First-principles data

Q: What does PBEsol bands without spin give for cubic SrMoO3 (Pm-3m) (wavelength: 1064)?
A: The band-structure plasma energy of the conduction electrons is 5.52 eV, the plasma edge from the band structure is 2.40 eV, the Re ε(λ = 1064 nm) from the electronic bands is -18.4 and the Im ε(λ = 1064 nm) from the electronic bands is 2.1.